We ran transition-state theory on r²SCAN+rVV10 (no better than guessing on published processes) on the initial uptake of tricarbonyl(trimethylenemethane)ruthenium after the inhibitor (dimethylamino)trimethylsilane (100 Pa; a full layer wherever it stays) on bare Co(0001) vs. a-SiO₂ (4.1 OH/nm²) (precursor at 10 Pa) (remark: this method missed its lab check on sticking probabilities; first steps on ideal surfaces, not a film's selectivity; one patch of a glass that a learned potential made; the limits are for a further step that takes 1 s or no time; the reference surface relaxed to a lower form; the slab has a lower form; this approach missed its lab check on selectivity; uptake on Co(0001) is rough; uptake on SiO2 is rough) and found that its lower bound on log10(r_uptake on Co(0001) / r_uptake on SiO₂) at 150 °C is 31.0, its lower bound on log10(r_uptake on Co(0001) / r_uptake on SiO₂) at 250 °C is 25.0, its upper end of the range of log10(rate on Co(0001) / rate on SiO₂) for uptake at 150 °C is 34.6 and its upper end of the range of log10(rate on Co(0001) / rate on SiO₂) for uptake at 250 °C is 29.9.